Within DFT-PBE, ordered In0.5Al0.5N (space group P3m1) (at 1.5 GPa) is found to have a ΔV/V_0 of -0.963 %. Within DFT-PBEsol, HfTiO4 (space group I-4m2) (at 3 GPa) is found to have a ΔV/V_0 of -1.546 %. Within DFT-PBEsol, Ni2NH (space group P-4m2) (at 8 GPa) is found to have a ΔV/V_0 of -3.820 %. Within DFT-PBEsol, GaAlP2 (space group P3m1) (at 1 GPa) is found to have a ΔV/V_0 of -1.118 %. Within DFT-PBE, chalcopyrite copper indium selenide (at 2 GPa) is found to have a ΔV/V_0 of -3.384 %. Within DFT-PBEsol, Ge1 Hf1 O8 Zr2 (space group P-4m2) (at 8 GPa) is found to have a ΔV/V_0 of -3.936 %. Al1 B1 Ga2 N4 (space group P3m1) (at 6 GPa) was studied in DFT-PBEsol, where its ΔV/V_0 equals -2.616 %. As1 F1 Mg1 Zn1 (space group P3m1) (at 2 GPa) was studied in DFT-PBEsol, where its ΔV/V_0 equals -4.075 %. Ni1 Sn2 Zn1 (space group P-3m1) (at 7.5 GPa) was studied in DFT-PBEsol, where its ΔV/V_0 equals -6.872 %. Within DFT-PBEsol, AuSbSSe (space group R3m) (at 1 GPa) is found to have a ΔV/V_0 of -2.692 %. Within DFT-r2SCAN, Ge1 Hf1 O8 Si2 (space group P3m1) (at 4.5 GPa) is found to have a ΔV/V_0 of -3.367 %. Co1 Li1 O1 Se1 (space group R3m) (at 3 GPa) was studied in DFT-PBEsol, where its ΔV/V_0 equals -5.235 %. Within DFT-PBEsol, C1 Ge2 Si2 Ta1 (space group P3m1) (at 3 GPa) (remark: doubtful: the cells may differ in a second way, such as a distortion that only some of them made, so their differences needn't come from the stated change) is found to have a ΔV/V_0 of -2.772 %. ordered Hf0.5Zr0.5SiO4 (space group I-4m2) (at 20 GPa) was studied in DFT-PBEsol, where its ΔV/V_0 equals -7.208 %. Within DFT-PBE, Cl12 Cs4 Ge1 Ti1 (space group R-3m) (at 2 GPa) is found to have a ΔV/V_0 of -13.78 %. Fe2 Pd1 Ru1 (space group P4/mmm) (at 2 GPa) was studied in DFT-PBEsol (remark: doubtful), where its ΔV/V_0 equals -1.012 %.